Calculated properties

Crystal  Space group  Case  Theory  Remark  Harmonic average of the effective mass of holes over crystal directions [mₑ]
monoclinic LaScBr4Cl2  Pm, No. 6  uniaxial [001] strain of +1.5%  LDA  doubtful  2.704